Simulation summary

compound  space group  method  result
As₃BaRh₅  Cmcm, orthorhombic  r2SCAN  real part of the dielectric function at 633 nm 0.03; optical dielectric constant (imaginary part, 633 nm) 24
MgSb₄Se₇  P3̄m1, trigonal  r2SCAN+rVV10  density of states effective mass for electrons 0.22 m_e; Nc at 300 K 2.6e+18 per cm³; energy separation between the two lowest conduction bands 0.18 eV; hole mass 0.36 m_e; valence-band density-of-states effective mass 0.34 m_e; Nv at 300 K 5.1e+18 per cm³